BaBi3Te3IF4 (P3m1) by r2SCAN+rVV10 -> net spin moment 0.00 μ_B/atom
monoclinic AuRuF7 (P2_1/c) by r2SCAN+rVV10 -> calculated density 5.54 g/cm³, energy relative to the most stable decomposition products 9 meV atom⁻¹
monoclinic SrZr2NbN5 (C2/m) by DFT-r2SCAN -> net spin moment 0.00 μ_B/atom
GeMoSe5 (P1) by r2SCAN+rVV10 -> calculated density 4.97 g/cm³, energy relative to the most stable decomposition products 56 meV atom⁻¹, crystal binding energy relative to isolated atoms 3.76 eV/atom
tetragonal BaCr4O6 (P4/mmm) by DFT-r2SCAN -> E_f -2.25 eV/atom
monoclinic Cr2GeO5 (C2/c) by DFT-HSE06 -> theoretical energy gap 4.29 eV
CoTe2 (Pa-3) by DFT-r2SCAN -> elastic shear modulus 50 GPa, Young's modulus (Y) 121 GPa
orthorhombic Al2SiO5 (Cmc2_1) by DFT-r2SCAN -> calculated density 2.60 g/cm³, energy relative to the most stable decomposition products 70 meV atom⁻¹, crystal binding energy relative to isolated atoms 6.39 eV/atom; vs experiment: Al2SiO5 (β): density 3.25 g/cm³
tetragonal AgInGe2As4 (I-4) by DFT-r2SCAN -> bulk modulus K 63 GPa
tetragonal ZnAl2S4 (zinc thioaluminate) (I-4), non-spin-polarized by r2SCAN+rVV10 -> calculated density 2.86 g/cm³, crystal binding energy relative to isolated atoms 4.27 eV/atom; vs experiment: ZnAl2S4 (wurtzite, P63mc): density 2.63 g/cm³ (prepared at 1100 C, pycnometry)
trigonal strontium digermanide by G0W0 from HSE06 with spin-orbit coupling -> E_inv (G0W0, negative for inverted bands) -1.57 eV, class margin from G₀W₀ quasiparticle energies 1.15 eV, lasting inversion energy E_inv at the G_0W_0 level -1.15 eV
tetragonal KGaO2 (potassium metagallate) (I-42d) by DFT-HSE06 -> theoretical direct band gap 4.82 eV, theoretical energy gap including spin-orbit interaction 4.82 eV